compound  case  theory  remark  effective coordination number (ECN) of O  average bond length of O [Å]
orthorhombic antipolar Hf0.5Zr0.5O2 (space group No. 61, Pbca) containing gadolinium on 6.25% of its cation sites and charge-balancing oxygen vacancies on 1.56% of its O sites  on a (111) polar-phase template at +2% epitaxial strain, in its own energetically favored orientation, one Hf15Zr15Gd2O63 quasirandom configuration  r2SCAN+rVV10  -  3.4  2.156
orthorhombic antipolar Hf0.5Zr0.5O2 (space group No. 61, Pbca) containing scandium on 6.25% of its cation sites and charge-balancing oxygen vacancies on 1.56% of its O sites  on a (111) polar-phase template at 0% epitaxial strain, in its own energetically favored orientation, one Hf15Zr15Sc2O63 quasirandom configuration  r2SCAN+rVV10  -  3.4  2.138
orthorhombic antipolar Hf0.5Zr0.5O2 (space group No. 61, Pbca) containing yttrium on 6.25% of its cation sites and charge-balancing oxygen vacancies on 1.56% of its O sites  on a (001) polar-phase template at -1% epitaxial strain, in its own energetically favored orientation, one Hf15Zr15Y2O63 quasirandom configuration  r2SCAN+rVV10  -  3.4  2.136
polar orthorhombic Hf0.5Zr0.5O2 (space group 29) with cation-site Al at 6.25% and compensating O vacancies on 1.56% of the O sublattice  on a (001) polar-phase template at 0% epitaxial strain, in its own energetically favored orientation, one Hf15Zr15Al2O63 quasirandom configuration  r2SCAN+rVV10  -  3.3  2.113
Si-doped m-Hf0.5Zr0.5O2 (P21/c), 6.25 cat% Si  on a (001) polar-phase template at -2% epitaxial strain, in its own energetically favored orientation, one Hf15Zr15Si2O64 quasirandom configuration  r2SCAN+rVV10  the monoclinic phase is strongly distorted  3.1  2.070